Task: estimate the LAK on r2SCAN geometries result for a Ga atom (bonded to 5 O; 3.29 Å from the defect) at interstitial H (charge +1; as a hydroxyl; nearest metals Zn at 2.2 Å, Ga at 2.3 Å, In at 2.4 Å, In at 2.6 Å and Zn at 2.7 Å) in non-crystalline InGaZnO4 (remark: such values missed their lab check; a learned potential made the glass).
Answer: C_Q (e²qQ/h) of ⁷¹Ga -19.7 MHz

Task: estimate the r2SCAN+rVV10 result for the etch step (*O)2SiF2 + HF(g) + MeOH(g) → (*O)SiF3 + *OH + CH3OH(g) (HF breaking the Si-O back bond, with MeOH as the proton's relay; once the site has reacted with 1 HF) on amorphous SiO2 with 4.1 OH per nm² (at the Si that starts bonded to F at 1.57, F at 1.58, O at 1.60 and O at 1.61 Å, whose 1.61 Å bond breaks, 1.45 nm² cell) (remark: one patch of a glass that a learned potential made; one site of one small amorphous model; the surface is metastable, as it has a lower form).
Answer: ZPE(TS) − ZPE(adsorbed reactant) 0.02 eV, transition-state ZPVE relative to that of the separated reactants 0.14 eV, ZPVE correction to ΔE_coads of the two molecules in the pre-reaction state 0.12 eV and zero-point vibrational energy (ZPVE) correction to the reaction energy, with reactants and products at infinite separation 0.09 eV